compound	symmetry	method	result
TlHgScBr₆	P312	r2SCAN+rVV10	mean Bader basin volume V_Bader of Tl 32.6 Å3; mean Bader basin volume V_Bader of Hg 21.1 Å3; mean Bader basin volume V_Bader of Sc 10.5 Å3; mean Bader basin volume V_Bader of Br 38.3 Å3
C₁₂H₁₁N₅O	P2₁	r2SCAN+rVV10 shifted to the HSE06 gap	refractive index in the long-wavelength limit 1.84; ion-clamped dielectric constant 3.37; index of refraction at 589 nm 1.92; long-wavelength refractive-index anisotropy 0.493; birefringence at a wavelength of 589 nm 0.567; Vd 11
AgAuZn6	P-6m2	r²SCAN	Ag 4d PDOS at EF (states/eV/Ag atom) 0.032; Au 5d PDOS at EF (states/eV/Au atom) 0.047; Zn 3d PDOS at EF (states/eV/Zn atom) 0.004
La₂Pt₆InB	R3̄m	r²SCAN	reflectivity (450 nm) 46 %; reflectivity (550 nm) 52 %; reflectivity (633 nm) 52 %; reflectivity (650 nm) 53 %